CaYZn4 intermetallic (space group Immm) was studied in r2SCAN+rVV10+SOC, where its N(E) within ~0.4 eV of EF equals 0.560 states/eV per atom.
A neutral Sn vacancy (site 2 of 2) in SnGe3 (space group R3m) (32-atom cell) was studied in PBEsol, where its N(E) within ~0.4 eV of EF equals 0.265 states/eV per atom.
Within AM05, a La atom occupying a Sr lattice site (La_Sr) in strontium cobalt molybdenum oxide (Sr2CoMoO6) (space group I4/m) (sublattice concentration 1/6) (remark: not the ground state) is found to have a N(E) within ~0.4 eV of EF of 0.314 states/eV per atom, a DOS spin polarization near EF of -84.28 %, a net μ_spin per cell of 8 μB and a largest on-site spin moment of 2.474 μB.
A Pt atom occupying a Ni lattice site (Pt_Ni) (site 1 of 2) in FePdNi6 intermetallic (space group P-6m2) (sublattice concentration 1/18) was studied in r2SCAN, where its N(E) within ~0.4 eV of EF equals 1.012 states/eV per atom, its DOS spin polarization near EF equals -70.22 %, its net μ_spin per cell equals 23.25 μB and its largest on-site spin moment equals 3.267 μB.
Within SCAN+rVV10, a Nb atom occupying a Zr lattice site (Nb_Zr) (12-fold site) in Zr6SiSb2 (space group P31m) (sublattice concentration 1/18) is found to have a N(E) within ~0.4 eV of EF of 0.688 states/eV per atom.
Within r2SCAN, Ru2Al3 intermetallic (space group I4/mmm) is found to have a N(E) within ~0.4 eV of EF of 0.287 states/eV per atom.
An Au atom occupying a Pd lattice site (Au_Pd) (next to 8 Pd and 4 W) in WPd7 intermetallic (space group I4/mmm) (sublattice concentration 1/28) was studied in TM, where its N(E) within ~0.4 eV of EF equals 0.860 states/eV per atom.
A neutral O interstitial in Sn2GeSi (space group Cm) (24-atom cell) was studied in r2SCAN (remark: doubtful: the average over energy may be far from the value at the Fermi level itself, and can even change the other way), where its N(E) within ~0.4 eV of EF equals 0.033 states/eV per atom.
Nb2WGe2 (space group P4/mbm) was studied in PBEsol, where its N(E) within ~0.4 eV of EF equals 0.616 states/eV per atom, its Hill shear modulus equals 105.2 GPa, its Young's modulus (Voigt–Reuss–Hill average) equals 270.5 GPa, its elastic constant C11 equals 343.5 GPa, its elastic constant C12 equals 164.4 GPa and its elastic constant C13 equals 152.8 GPa.
A Co atom occupying a Pd lattice site (Co_Pd) in VPdNi4 intermetallic (space group F-43m) (sublattice concentration 1/4) was studied in PBEsol, where its N(E) within ~0.4 eV of EF equals 1.081 states/eV per atom, its DOS spin polarization near EF equals -13.85 %, its net μ_spin per cell equals 1.68 μB and its largest on-site spin moment equals 1.469 μB.
Within PBEsol, a neutral N vacancy (V_N) (site 2 of 2) in zirconium gold nitride (Zr4AuN3) (space group P63/mmc) (48 atoms/cell) is found to have a N(E) within ~0.4 eV of EF of 0.458 states/eV per atom.
Neutral H at an interstitial site (H_i) in BaLa2Pt intermetallic (space group R-3m) (28 atoms/cell) was studied in HSE12s, where its N(E) within ~0.4 eV of EF equals 1.190 states/eV per atom.
A Sb atom occupying a W lattice site (Sb_W) (site 2 of 2) in tungsten molybdenum vanadium selenide (W2MoVSe8) (space group Pmm2) (sublattice concentration 1/4) was studied in HSE06, where its N(E) within ~0.4 eV of EF equals 0.305 states/eV per atom.
Within LDA, Al substituting for Ge (site 1 of 2) in Y8Ge5Sn (space group I-4) (20% Al) is found to have a N(E) within ~0.4 eV of EF of 0.588 states/eV per atom.
Cd substituting for Al in W2MoAl (space group P42/mmc) (1 in 8) was studied in HSE06, where its N(E) within ~0.4 eV of EF equals 0.315 states/eV per atom.
Within LDA, a Se atom occupying a Te lattice site (Se_Te) in palladium silver telluride (Pd2AgTe4) (space group I41/amd) (sublattice concentration 1/16) is found to have a N(E) within ~0.4 eV of EF of 0.569 states/eV per atom.
DyTi2Ga4 (space group I4/mmm) was studied in PBEsol, where its N(E) within ~0.4 eV of EF equals 1.451 states/eV per atom, its DOS spin polarization near EF equals -43.24 % and its largest on-site spin moment equals 4.748 μB.
A Pt atom occupying a Rh lattice site (Pt_Rh) in Zr4RhCu3 intermetallic (space group R-3m) (sublattice concentration 1/4) was studied in r2SCAN+SOC, where its N(E) within ~0.4 eV of EF equals 0.833 states/eV per atom.
Within LDA, a Mn atom occupying a Cr lattice site (Mn_Cr) (site 2 of 2) in chromium titanium tantalum carbide (CrTiTaC3) (space group Cm) (sublattice concentration 1/4) (remark: doubtful: the cells may differ in a second way, such as a distortion that only some of them made, so their differences needn't come from the stated change) is found to have a N(E) within ~0.4 eV of EF of 0.329 states/eV per atom, a DOS spin polarization near EF of 4.45 %, a net μ_spin per cell of 3.085 μB and a largest on-site spin moment of 2.008 μB.
Mg3Ag4Al intermetallic (space group I4/mmm) was studied in r2SCAN+SOC, where its N(E) within ~0.4 eV of EF equals 0.222 states/eV per atom.
tantalum tungsten nitride (TaWN) (space group P4/nmm) was studied in PBEsol, where its N(E) within ~0.4 eV of EF equals 0.237 states/eV per atom.
An Au atom occupying an Ag lattice site (Au_Ag) (site 1 of 3) in Ag6Cu intermetallic (space group I4/mmm) (sublattice concentration 1/30) was studied in LDA, where its N(E) within ~0.4 eV of EF equals 0.273 states/eV per atom.
TaNb5Co4Cu2 intermetallic (space group I4/mmm) was studied in HSE12s, where its N(E) within ~0.4 eV of EF equals 0.801 states/eV per atom.
Cu3Au-type TiPt3 was studied in optB88-vdW, where its N(E) within ~0.4 eV of EF equals 0.830 states/eV per atom.
Within r2SCAN, W2MoGe2Si4 (space group Fmm2) is found to have a N(E) within ~0.4 eV of EF of 0.133 states/eV per atom.
A Bi atom occupying a Nb lattice site (Bi_Nb) (site 1 of 2) in tantalum niobium nitride (TaNb2N3) (space group P-3m1) (sublattice concentration 1/16) was studied in SG4, where its N(E) within ~0.4 eV of EF equals 0.236 states/eV per atom.
Within AM05, a neutral S vacancy (V_S) (6-fold site) in lanthanum yttrium sulfide (La6YS8) (space group I4/mmm) (30 atoms/cell) is found to have a N(E) within ~0.4 eV of EF of 0.457 states/eV per atom.
Within r2SCAN, neutral N at an interstitial site (N_i) in Ir3CuAl4 intermetallic (space group P4/mmm) (32 atoms/cell) (remark: doubtful: the average over energy may be far from the value at the Fermi level itself, and can even change the other way) is found to have a N(E) within ~0.4 eV of EF of 0.192 states/eV per atom.
Within r2SCAN+SOC, a Nb atom occupying a Zr lattice site (Nb_Zr) in zirconium indium carbide (Zr3InC) (space group Pm-3m) (16.7% Nb-doped) is found to have a N(E) within ~0.4 eV of EF of 0.567 states/eV per atom.
Within MS-B86bl, Zr8Si (space group I4/mmm) is found to have a N(E) within ~0.4 eV of EF of 1.127 states/eV per atom.
Within r2SCAN+rVV10, Si substituting for Al in MnCu2Al Heusler alloy (space group Fm-3m) (12.5% Si) is found to have a N(E) within ~0.4 eV of EF of 0.304 states/eV per atom, a DOS spin polarization near EF of -9.95 %, a net μ_spin per cell of 30.09 μB and a largest on-site spin moment of 3.830 μB.
A neutral Cu vacancy (next to 4 Ag and 7 Cu) in Ag2Cu7 (space group C2/m) (27-atom cell) was studied in HSE06, where its N(E) within ~0.4 eV of EF equals 0.238 states/eV per atom.